DFT results

DFT-PBE gives Bi on the Te site (site 2 of 4) in Pb1 Se1 Sn4 Te4 (Fmm2, orthorhombic) (1 in 12) (remark: doubtful) a substitution energy E_sub of 1.31 eV.
SCAN predicts that Hf1 Se1 Te1 (P3m1, trigonal) has a DOS(E_F) of 0.153 states/eV per atom and an average v_F of 3.336 10⁵ m/s.